r2SCAN+rVV10 with HSE06 band edges run on Ba2ZnSb2 (space group Ibam), Sb on Zn's site (remark: further charges may be stable) finished: (+/-) thermodynamic transition level above the valence band edge = 0.24 eV, (+/-) thermodynamic transition level below the conduction band edge = 0.56 eV
HSE06 hybrid DFT run on gallium(III) nitride (GaN), beryllium-aluminum pair (Be(Ga)–Al(Ga)) finished: M_tot (q = 0) = 1 Bohr magnetons, M_tot (q = -1) = 0 Bohr magnetons
HSE06 hybrid DFT run on BaCrF₅ (space group P2₁2₁2₁), (010) surface, outermost layer F, subsurface 2 F, from the bulk band edges finished: ionisation energy = 8.12 eV
DD-RSH-CAM run on zirconium(IV) sulfide (ZrS₂) (space group R3̄m), aluminum at the zirconium position finished: (+/-) thermodynamic transition level above the valence band edge = 0.55 eV, (+/-) thermodynamic transition level below the conduction band edge = 1.27 eV